solid Ta(acac)(OEt)4, molecular solid, space group: P21/c, formula units per primitive cell: 4
functional: rev-vdW-DF2
Ta-O bond length (avg.): 1.993 Å
shortest intermolecular d(O···H): 2.46 Å
shortest intermolecular d(C···C): 3.41 Å
shortest intermolecular d(H···H): 2.32 Å
shortest intermolecular d(Ta···C): 4.32 Å